Calculated properties

Formula; Case; Functional; Remark; IP [eV]
WS2; 2D sheet, 2L, θ = 180°, S atop W; PBEsol; -; 5.3
Al2SeS; 2D sheet, bilayer, parallel stacking, Se over S; HSEsol; doubtful; 6.5
SnBiSbTe4; sheet, two layers, turned 180°, Te over Te; rVV10; doubtful; 5.2
InSe; sheet, two layers, turned 180°, Se over a hollow; SCAN; -; 5.8
MoSe2; 2D sheet, bilayer, 0° twist, Se at the hollow site; rev-vdW-DF2; doubtful; 5.3
Bi2Te2Se; 2D sheet, bilayer, 180° twist, Te on top of Te; revPBE+D3(BJ); -; 5.1
InTe; 2D sheet, bilayer, 0° twist, Te at the hollow site; optB86b-vdW; doubtful; 5.1
PbCl2; 2D sheet, bilayer, 0° twist, Cl over deeper-lying Cl; PBEsol; -; 7.3
GaSe; 2D sheet; r2SCAN+D3(BJ); -; 6.1
GaTe; 2D sheet, 2L, θ = 180°, Te atop Ga; PBE+D3(BJ); -; 4.9
HfSSe; 2D sheet, bilayer, 180° twist, S on top of S; PBEsol; doubtful; 5.7